DFT results

With r2SCAN+rVV10 with HSE06 band edges, we obtain for a N_Te center in kesterite-type Cu2ZnGeTe4 a (0/-) thermodynamic transition level above the valence band edge of 0.02 eV and a (0/-) thermodynamic transition level below the conduction band edge of 0.53 eV. With DFT-HSE06, we obtain for the (Si_Hf + Si_Hf) complex in HfSiO4 (I4_1/amd) (remark: some electrons of Si_Hf–Si_Hf(-4) may be the host's own; Si_Hf–Si_Hf(-4) may not be converged) a (2-/4-) thermodynamic transition level above the valence band edge of 6.75 eV and a (2-/4-) thermodynamic transition level below the conduction band edge of 0.49 eV. With DFT-HSE06, we obtain for a Tb_i center in BaTb2S4 (Pnma) (remark: further charges may be stable; 4f levels left out) a (3+/2+) thermodynamic transition level above the valence band edge of 2.05 eV and a (3+/2+) thermodynamic transition level below the conduction band edge of 0.52 eV. Calculations on a Li_Zn center in KZn2(BO3)Cl2 (R32) with DD-RSH-CAM (remark: further charges may be stable) yield a (0/-) thermodynamic transition level above the valence band edge of 2.96 eV and a (0/-) thermodynamic transition level below the conduction band edge of 5.71 eV.